{"compound": "Al2O3/GaN(0001)", "system": "O atom (bonded to 3 Al at 1.81 to 1.94 Å; 2.1 Å from the defect's centre; 4.7 Å into the amorphous Al2O3 from the interface at the Ga face (0001) of GaN) at an O vacancy (charge 0; 4.8 Å into the amorphous Al2O3 from the interface at the Ga face (0001) of GaN) in a stack", "method": "r2SCAN ΔSCF on HSE06 geometries", "remark": "atoms' shifts narrowly missed their lab check; one small model of the interface; the glass has partly ordered", "EB − ⟨EB⟩ for O 1s (average taken inside the amorphous Al2O3 without the defect) [eV]": 0.03}
{"compound": "*Ru(C2H4)F4 → *RuF4 + *C2H4 on the Al-terminated (100) facet of RuAl", "method": "rev-vdW-DF2", "remark": "this method puts whole depositions too far uphill", "ΔE_rxn (species adsorbed separately) [eV]": 0.26}
{"compound": "amorphous In-Ga-Zn oxide (In:Ga:Zn = 3:1:1)", "system": "O atom (bonded to 2 In and 2 Zn at 1.92 to 2.18 Å), defect-free, quenched sample 4", "method": "r2SCAN with semicore states", "remark": "such values missed their lab check; a learned potential made the glass", "¹⁷O quadrupole coupling constant (C_Q) [MHz]": 2.58}
{"compound": "Ta2NiSe5", "space_group": "Cmcm", "system": "r2SCAN structure, axes a < b < c", "method": "HSE", "remark": "without dispersion, so weakly bound layers or chains may lie too far apart; its Fermi surface is small, so slight doping could change this greatly", "average carrier speed at the Fermi level [×10⁵ m/s]": 3.30}
{"compound": "gaseous C6H7 (SMILES [CH]1C=CC=CC1)", "method": "ωB97M-V//ωB97X-D3(BJ)", "remark": "not checked against measurements", "adiabatic electron affinity (AEA) [eV]": 0.47}
{"compound": "antipolar orthorhombic (Pbca) Hf0.5Zr0.5O2", "system": "clamped to the polar phase's (001) plane at +3% biaxial strain, in its own lowest orientation, one quasi-random Hf16Zr16O64 cell", "method": "r²SCAN", "remark": "not checked against measurements", "total energy difference with respect to the Pca2_1 ferroelectric film [meV per formula unit]": -16.1}
{"compound": "gas-phase dissociative ionization e⁻ + HNEtMe → NEtMe⁺ (rearranged) + H + 2 e⁻", "system": "parent molecule: ethylmethylamine", "method": "B2GP-PLYP-D3(BJ)//ωB97X-D3(BJ)", "remark": "this method's mean absolute error is over its lab check's limit", "thermochemical threshold Eth(0 K) [eV]": 9.03}
{"compound": "gas-phase reaction AlH2I → AlI + H2", "method": "ωB97M(2)//PBE0-D3(BJ)", "remark": "the same calculation in ωB97M-V missed its lab check on main-group barriers; the program warned about an electronic state", "activation enthalpy at 298 K (one step) [kJ mol⁻¹]": 311.8}